Formula & System & Functional & Remark & Result \\
\hline
near-interfacial Si DB (back bonds to 2 O and 1 Si) in the SiO$_2$/Si$_{0.75}$Ge$_{0.25}$(110) structure with Si$_{0.75}$Ge$_{0.25}$ constrained in-plane to the Si lattice & 1.4 Å into the amorphous SiO2 from interface 1, total charge 0, reaction: Si• + HF → Si-F + H & HISS & one path at one site in one model; not checked against measurements & forward energy barrier 0.95 eV; backward barrier 2.01 eV; energy of reaction (final minus initial state) -1.06 eV \\
O_3≡Si• defect near the SiO$_2$/Si(001) interface (model 4) & 3.8 Å into the amorphous SiO2 from interface 1, total charge 0, reaction: Si• + H2 → Si-H + H & LC-ωPBE & one path at one site in one model; the same calculation in HSE06 missed its lab check & forward energy barrier 0.44 eV; backward barrier 0.26 eV; energy of reaction (final minus initial state) 0.18 eV \\
near-interface Si dangling bond with three O neighbours in SiO$_2$ on the polar 4H-SiC surfaces & 4.6 Å into the amorphous SiO2 from interface 1, the Si face, (0001), of 4H-SiC against SiO2, total charge 0, reaction: Si• + HCl → Si-Cl + H & RPBE & one path at one site in one model; not checked against measurements & forward energy barrier 0.46 eV; backward barrier 0.43 eV; energy of reaction (final minus initial state) 0.03 eV \\
a regular Zn-O bond near the interface of amorphous SiO2 on amorphous InGaZnO4 & 0.6 Å into the amorphous SiO2 from interface 1, total charge 0, reaction: among the atoms of Zn-O + NH3, a step that breaks In-O, In-O, Zn-O, Zn-O, Zn-O, Si-N and N-H and forms In-O, Zn-N, Zn-O, Zn-N and O-H & HISS & one path at one site in one model; a more direct path may be much lower; may include a change elsewhere in the stack; not checked against measurements & forward energy barrier 4.12 eV; backward barrier 1.73 eV \\
an O vacancy near the interface of amorphous La2O3 on amorphous SiO2 & 0.3 Å into the amorphous SiO2 from interface 1, total charge +1, reaction: H in the O vacancy → the vacancy + H on a nearby anion & r2SCAN & one path at one site in one model; not checked against measurements & forward energy barrier 1.90 eV; backward barrier 0.07 eV; energy of reaction (final minus initial state) 1.83 eV \\
near-interface Ge dangling bond backed by three Ge, GeO$_2$ on Ge(001) & 1.5 Å into the Ge from interface 2, total charge +1, reaction: Ge-H + H in a bond of the channel → bare Ge + H2 & r2SCAN & one path at one site in one model; an end point may not be fully relaxed; more than one step, with one saddle converged; not checked against measurements & forward energy barrier 0.71 eV \\
O vacancy near the interface of HfO$_2$/SiO$_2$ on Si(001) & 0.3 Å into the Si from interface 1, the upper (001) face of Si against SiO2, total charge 0, reaction: Si-Si + H2 → Si-H + H-Si & r2SCAN+rVV10 & one path at one site in one model; not checked against measurements & forward energy barrier 2.36 eV; backward barrier 1.46 eV; energy of reaction (final minus initial state) 0.90 eV \\
single O vacancy near where noncrystalline Al$_2$O$_3$ meets the (001) face of SnO & 2.7 Å into the SnO from interface 1, total charge +1, reaction: H in the O vacancy → the vacancy + H on a nearby anion & HISS & one path at one site in one model; not checked against measurements & forward energy barrier 1.73 eV; backward barrier 0.68 eV; energy of reaction (final minus initial state) 1.06 eV \\